First-principles data

## Ag4Si (P-421c), (110) surface, 7.7 Å film
v2-sregTM results
work function Φ: 4.31 eV